Task: estimate the SCAN+rVV10 result for Cs2LaAgI6 (P-3m1, trigonal).
Answer: calculated band gap 2.75 eV

Task: estimate the hybrid DFT (HSE06) result for the Sc4Ge2O(100) surface (I4/mmm, tetragonal) (t_film = 10.3 Å).
Answer: calculated band gap 0.00 eV

Task: estimate the optPBE-vdW result for Al8PNAs2Bi2Sb2 (Pm, monoclinic) (remark: doubtful: the cells may differ in a second way, such as a distortion that only some of them made, so their differences needn't come from the stated change).
Answer: calculated band gap 0.00 eV

Q: What does DFT-PBEsol give for the MgCd3HgTe5(010) surface (Cm, monoclinic) (t_film = 6.9 Å)?
A: The calculated band gap is 1.50 eV.

Task: estimate the DFT (r2SCAN) result for the La2NiGa6(111) surface (Fm-3m, cubic) (t_film = 15.3 Å).
Answer: calculated band gap 0.00 eV

Q: What does DFT-PBEsol give for the (11-20) surface of Rb2HfF6 (P-3m1) (9.1 Å film)?
A: The calculated band gap is 6.21 eV.

Task: estimate the hybrid DFT (HSE06) result for Ca2BiS (R-3m, rhombohedral).
Answer: calculated band gap 0.00 eV

Q: What does DFT-PBEsol give for the (100) surface of BaCa3Pd (I4mm) (8.6 Å film)?
A: The calculated band gap is 0.00 eV.

Q: What does HISS give for the Pb3Sn2SeTe4(110) surface (I4/mmm, tetragonal) (t_film = 12.6 Å)?
A: The calculated band gap is 0.96 eV.

Q: What does hybrid DFT (HSE06) give for a thin (001)-oriented layer of Y5GeTe4 (thickness ~9 Å, Sc replacing the outermost Y atoms)?
A: The calculated band gap is 0.00 eV.

Task: estimate the hybrid DFT (HSE06) result for the Zr4PtCu(110) surface (P4/mmm, tetragonal) (t_film = 9.3 Å).
Answer: calculated band gap 0.00 eV

Task: estimate the r2SCAN+rVV10 result for the Co3Cu(11-20) surface (R-3m, rhombohedral) (t_film = 7.4 Å).
Answer: calculated band gap 0.00 eV

Task: estimate the BEEF-vdW result for the (10-10) surface of Y2Pt3Cu (P63/mmc) (4.7 Å film).
Answer: calculated band gap 0.00 eV

Q: What does DFT-PBEsol give for SrCaBi2O6 (R3, rhombohedral)?
A: The calculated band gap is 0.65 eV.

Task: estimate the DFT (LDA) result for Au8Ag2InGa (C2/m).
Answer: calculated band gap 0.00 eV

Q: What does hybrid DFT (HSE06) give for the Y3Rh2In(110) surface (P4/mmm, tetragonal) (t_film = 4.8 Å)?
A: The calculated band gap is 0.00 eV.

Q: What does hybrid DFT (HSE06) give for the Ni2Ag2In5Bi(11-20) surface (P3m1, trigonal) (t_film = 4.5 Å)?
A: The calculated band gap is 0.00 eV.

Task: estimate the hybrid DFT (HSE06) result for the Y5NiAu4(101) surface (P4/mmm, tetragonal) (t_film = 3.4 Å).
Answer: calculated band gap 0.00 eV

Q: What does vdW-DF3-opt1 give for the MoNi2(001) surface (I4/mmm, tetragonal) (t_film = 21.5 Å)?
A: The calculated band gap is 0.00 eV.

Q: What does r2SCAN+SOC give for hexagonal Pd2Ge?
A: The calculated band gap is 0.00 eV.

Q: What does hybrid DFT (HSE06) give for SrCaMg4O6 (C2, monoclinic)?
A: The calculated band gap is 5.45 eV.

Q: What does DFT (r2SCAN) give for Ti5Zn4Ga (P4/mmm, tetragonal)?
A: The calculated band gap is 0.00 eV.

Task: estimate the PBEsol+DMFT result for MoZnInF6 (P312).
Answer: calculated band gap 3.60 eV

Task: estimate the DFT (r2SCAN) result for La2Cu4As2P (C2221).
Answer: calculated band gap 0.00 eV

Q: What does hybrid DFT (HSE06) give for the (11-20) surface of Y2ScN3 (P-3m1) (10.0 Å film)?
A: The calculated band gap is 1.58 eV.

Q: What does DFT-PBEsol give for the (11-20) surface of LaYNi4Sn2 (P-6m2) (6.5 Å film)?
A: The calculated band gap is 0.00 eV.

Q: What does hybrid DFT (HSE06) give for MgLaRhGe2 (I-4m2, tetragonal)?
A: The calculated band gap is 0.00 eV.

Q: What does r2SCAN+SOC give for the EuC2(100) surface (I4/mmm, tetragonal) (t_film = 5.7 Å)?
A: The calculated band gap is 0.00 eV.

Task: estimate the hybrid DFT (HSE06) result for the (111) surface of Sc2CrH6 (Fm-3m) (7.5 Å film).
Answer: calculated band gap 1.66 eV

Q: What does r2SCAN+rVV10 give for the Nb2Fe(100) surface (I4/mmm, tetragonal) (t_film = 7.8 Å)?
A: The calculated band gap is 0.00 eV.

Q: What does DFT (r2SCAN) give for Ti15In6BiAs2 (Fmmm, orthorhombic)?
A: The calculated band gap is 0.00 eV.

Task: estimate the HSE03 result for the Ir7Rh3(010) surface (C2/m, monoclinic) (t_film = 5.7 Å).
Answer: calculated band gap 0.00 eV